First-principles data

We ran r²SCAN on ordered W0.75Mo0.25 (R-3m, no. 166) and found that its d_NN(W–Mo) is 2.74 Å and its NN W–W separation is 2.74 Å. We ran r²SCAN on HfNbBi (C2/m, no. 12) and found that its volume-normalised absorption cross-section of a small spherical particle in water over 400–700 nm is 11 μm²/μm³ and its volume-normalised absorption cross-section of a small spherical particle in water over 700–1350 nm is 4.4 μm²/μm³. When Ba2SrWO6 (I4/m, no. 87) is calculated with r²SCAN, the ab-plane effective electron mass is 1.1 m₀ and the electron mass parallel to the c-axis is 0.64 m₀. We ran r²SCAN on Ca5La (P4/mmm) and found that its electron population outside the atomic regions per formula unit is 0.02. We ran r²SCAN on Pb2NiPaS5 (Cmc21, no. 36) and found that its 6s-projected electron count per Pb site in the occupied bands is 1.9, its lead 6s band centre (filled states only, valence band top at zero) is -7.69 eV, its 6p-projected electron count per Pb site in the occupied bands is 1.4, its 3d-projected electron count per Ni site in the occupied bands is 8.7, its nickel 3d band centre (filled states only, valence band top at zero) is -1.80 eV and its 6d-projected electron count per Pa site in the occupied bands is 2.8. We ran r²SCAN+rVV10 on C32H26N2O2S4 (P-1, no. 2) and found that its E_hull is 157 meV/atom, its crystal binding energy relative to isolated atoms is 5.15 eV per atom and its density is 1.51 g/cm3. We ran r²SCAN on Mg4NiZn3 (P4/mmm, no. 123) and found that its ⟨V_Bader⟩(Mg) is 6.1 Å3, its ⟨V_Bader⟩(Ni) is 24.7 Å3 and its ⟨V_Bader⟩(Zn) is 27.2 Å3. We ran r²SCAN on V3Zn3C (Fd-3m, no. 227) and found that its elastic constant C11 is 320 GPa, its elastic constant C12 is 105 GPa and its elastic constant C44 is 114 GPa. We ran r²SCAN+rVV10 on La5HgTe4 (I4/m, no. 87) and found that its avg. Bader charge (La) is 1.51 e, its avg. Bader charge (Hg) is -1.81 e and its avg. Bader charge (Te) is -1.44 e. When Ca2Au3Sn2 (R-3m, no. 166) is calculated with r²SCAN, the DOS(E_F) (with SOC) is 0.32 per eV per atom. We ran r²SCAN on Sc2NiCu6 (C2/m, no. 12) and found that its imaginary dielectric function ε_2 (interband only) at 0.5 eV is 72, its imaginary dielectric function ε_2 (interband only) at 0.75 eV is 39, its imaginary dielectric function ε_2 (interband only) at 1 eV is 30, its imaginary dielectric function ε_2 (interband only) at 1.25 eV is 25, its imaginary dielectric function ε_2 (interband only) at 1.5 eV is 23 and its imaginary dielectric function ε_2 (interband only) at 2 eV is 19. We ran r²SCAN+rVV10 on C11H9NO4 (P21) and found that its m*_DOS (electrons) is 9.8 m₀, its N_c at 300 K is 7.7e+20 per cm³, its energy separation between the two lowest conduction bands is 0.00 eV, its hole eff. mass is 7.5 m₀, its hole DOS effective mass is 10 m₀ and its effective valence band density of states (300 K) is 8.3e+20 per cm³. When SnV4Se8 (F-43m, no. 216) is calculated with r²SCAN, the V spin moment magnitude (with SOC) is 1.84 μB and the total spin magnetization with SOC is 7.72 μB per formula unit. We ran r²SCAN on Li4ErY3Se8 (R-3m, no. 166) and found that its average volume per atom is 23.1 Å3/atom. When HfZr3N4 (R-3m) is calculated with r²SCAN, the bulk elastic modulus is 267 GPa. When CaYCuGa (F-43m, no. 216) is calculated with r²SCAN (remark: metallic, and in good metals electrons carry most of the heat), the κ_e at 300 K (Wiedemann–Franz, PBEsol) is 17 W m⁻¹ K⁻¹, the K/G is 2.02, the longitudinal sound velocity v_L is 4.46 km s⁻¹, the v_t is 2.44 km s⁻¹, the average elastic wave velocity v_m is 2.72 km s⁻¹, the θ_D is 287 K and the glass limit of κ_lat is 0.66 W m⁻¹ K⁻¹.